Simulation summary

Calculations on Li4SiO4 [I41/amd] with hybrid DFT (HSE06) yield an average volume per atom of 9.6 A^3/atom.